Simulation summary

wurtzite BeO (#186), (21-30) face / r2SCAN+rVV10 / surface energy σ: 1.85 J/m²
TiPdSb (F-43m), double counting: fixed, bands: r2scan, kelvin: 600 / r2SCAN+DMFT at 600 K with a fixed double counting, paramagnetic / gap in the paramagnetic DMFT spectral function: 0.0 eV / DFT+DMFT mass enhancement factor: 1.49 / DMFT Sommerfeld coefficient C<sub>el</sub>/T per formula unit: 14.1 mJ/(mol K²) / largest long-lived local moment of the paramagnet along a single axis from dynamical mean-field theory: 0.58 μB / largest equal-time local moment ⟨m_z²⟩^(1/2) from dynamical mean-field theory (DMFT): 1.67 μB
WCo2Pt (Fm-3m) / r2SCAN / rigidity modulus: 95 GPa / Young's modulus (Y): 255 GPa
fingerite (V<sub>6</sub>Cu<sub>11</sub>O<sub>26</sub>) / r2SCAN+U / bulk modulus: 79 GPa
Cr<sub>3</sub>O<sub>5</sub> (#2) / r2SCAN+U / bulk modulus: 154 GPa
Sc4As2S3 (R-3m) / r2SCAN+rVV10 / total magnetic moment per atom: 0.00 μB/atom
Ga<sub>2</sub>Ir<sub>3</sub>Mn (#164) / r2SCAN / heat of formation: -0.51 eV/atom
Mg<sub>2</sub>S<sub>2</sub>O<sub>4</sub> (#17) / r2SCAN+rVV10 / heat of formation: -2.00 eV/atom
SiB<sub>2</sub>CS<sub>2</sub> (#156) / r2SCAN / total magnetic moment per atom: 0.00 μB/atom
ordered K<sub>0.75</sub>Li<sub>0.25</sub>Ge (#62), (010) face / r2SCAN / surface energy σ: 0.35 J/m²
Mn1 O7 Se1 W1 (P-3) / r2SCAN+U+rVV10 (remark: the magnetic order is undecided) / highest magnetic moment on any atom: 2.73 μB / J<sub>s</sub>: 0.28 T / lowest energy among non-FM spin configurations, referenced to FM: 0.0 meV per magnetic atom
MoCuO<sub>3</sub> (#2) / r2SCAN / calculated energy band gap: 0.39 eV
CaCo3B2 (P6/mmm) / r2SCAN / rigidity modulus: 130 GPa / Young's modulus (Y): 320 GPa
Al<sub>6</sub>TeO<sub>12</sub> (#148), (0001) face / r2SCAN / ionization potential (IP): 7.16 eV
GaInMgSe<sub>4</sub> (#82) / r2SCAN+rVV10 / cell volume per atom: 26.4 Å³ per atom
IrSiP (#31) / r2SCAN / heat of formation: -0.64 eV/atom